1. La in place of Hf in the a-HfO2 stack between TiN(001) electrodes, with an added 5.2 O/nm², mixed N/O site (1 N, 7 O), 2.9 Å from the electrode's outermost plane at interface 1, 8.6×10¹³ cm⁻²: LAK (remark: one site in one model; includes a wider rearrangement of the stack; only its sign was checked against measurements) electron barrier shift (positive for an increase in effective work function) -0.15 eV